DFT results

polar orthorhombic (Pca21) ZrO2 with uncompensated vacancies on 4.69% of the O sites, stress-free, Zr32O61 cell, single domain, axis 1 the long one and 3 along the polarization as counted from fluorite / r2SCAN+rVV10 / electronic (clamped-ion) part of the piezoelectric coefficient e33: 0.67 C m⁻² / internal-relaxation part of the piezoelectric stress coefficient e33: -2.91 C m⁻² / clamped-ion component C33 of the elastic tensor: 393 GPa
monoclinic ZrO<sub>2</sub> (P2<sub>1</sub>/c), V<sub>O</sub>–V<sub>O</sub> pair, charge +1, spin 1/2, on the O site with 4 Zr at a mean 2.21 Å and the O site with 3 Zr at a mean 2.09 Å, about C1 symmetry, nucleus: O with 4 Zr at 2.12 to 2.34 Å, 4.43 Å from the atom with the most spin / HSE06 / principal component of A(¹⁷O) with the smallest absolute value: -2.79 MHz / ¹⁷O HFC principal value A<sub>ii</sub> (second largest in magnitude): -3.15 MHz / principal component of A(¹⁷O) with the largest absolute value: -15.4 MHz / core-polarisation term of the isotropic ¹⁷O HFCC: 2.48 MHz
diamond-cubic Ge (Fd-3m), interstitial K / r2SCAN with HSE06 band edges + a hydrogenic model with r2SCAN's band mass (remark: an unsure finite-size correction; a lower state may be missing; spin-orbit coupling matters here, and is left out; too shallow, from the light mass at Γ; this method missed its lab check) / (+1/0) defect level above the top of the valence band: 0.76 eV / donor ionization energy (+1/0): 0.00 eV
MoH2Cp2 adsorbed on Si-terminated Mo5Si3(110) / optB88-vdW//rev-vdW-DF2 (remark: the same calculation in rev-vdW-DF2 missed its lab check) / ΔE<sub>ads</sub> (negative for stable adsorption): -1.64 eV / E<sub>form</sub> (ref. Mo(s), CH<sub>4</sub>(g), H<sub>2</sub>(g)): 10.14 eV
pristine NiSi(010) in the Pnma setting with b as the smallest lattice parameter, C atom (bonded to 2 H, C and S) of intact adsorbed EtSH, adsorbed at a surface density of 0.89 × 10¹⁴ per cm² / r2SCAN on r2SCAN+rVV10 geometries (remark: the thin slab distorts; the surface is metastable, as it has a lower form; at best metastable, as a reacted form is lower) / Bader charge on C in the ground state: -0.05 e / QTAIM charge of C in the presence of the core hole, including the hole's charge: -1.08 e / adsorbate Bader electron gain in the core-hole state (overstates charge transfer): 0.54
MoO<sub>2</sub>I<sub>2</sub> on B-precovered Mo(110) (23.2 B/nm²), supercell area of 1.12 nm² / RPBE//rev-vdW-DF2 (remark: the same calculation in rev-vdW-DF2 missed its lab check on clean surfaces) / ΔE<sub>ads</sub> (negative for stable adsorption): -0.44 eV
adsorbate-free Ru(0001), band of the Mo-F stretch of F bonded to Mo (one mode per cell) at the reacting site after the step MoF6 → MoF5* + F*, 1.0 nm² surface cell / PBEsol (remark: the product may have lower forms) / ⟨d⟩ of the stretching bonds: 1.839 angstrom
gaseous GeMe3F⁺, doublet, cation of: fluorotrimethylgermane / ωB97X-D3(BJ) / ZPVE: 2.988 eV
amorphous InGaZnO4 of low density (5.24 g/cm³), Ga atom (neighbours O at 1.83, 1.84 and 1.85 Å; H at 1.52 Å; nearest metal Ga at 2.97 Å; 1.52 Å from the defect) at an O vacancy holding one H (charge -1; as H on metal; the missing O was bonded to 1 In, 2 Ga and 1 Zn; nearest metals Zn at 1.6 Å, In at 2.0 Å, Ga at 2.3 Å, In at 3.2 Å and Ga at 3.4 Å) / LAK on r2SCAN geometries (remark: such values missed their lab check; a learned potential made the glass; it may ionize in a larger cell; metals trap two of the electrons, and in HSE06 such forms are almost never as stable as charge +1) / C_Q (e²qQ/h) of ⁷¹Ga: -21.5 MHz / electric-field-gradient (EFG) asymmetry η: 0.56
gaseous Si(SiH3)F3, name: trifluoro(silyl)silane / ωB97M-V//ωB97X-D3(BJ) (remark: not checked against measurements; the ion is at best metastable) / EA_ad: -0.02 eV / vertical detachment energy of the anion: 1.40 eV
amorphous In-Ga-Zn oxide (In:Ga:Zn = 3:1:2), O atom (bonded to 1 In, 1 Ga and 1 Zn; 3.19 Å from the defect) at an O vacancy (charge 0; the missing O was bonded to 3 In; nearest metals In at 1.3 Å, In at 1.9 Å, In at 2.6 Å, In at 3.6 Å and Zn at 3.8 Å) / LAK on r2SCAN geometries (remark: such values missed their lab check; a learned potential made the glass) / NQCC C_Q for ¹⁷O: 3.69 MHz
reaction TiN* → Ti* + N* on N/Ti-terminated TiN(100) / r2SCAN+rVV10//rev-vdW-DF2 (remark: the same calculation in rev-vdW-DF2 missed its lab check) / intrinsic activation energy of the surface step, from the adsorbed reactant: 3.18 eV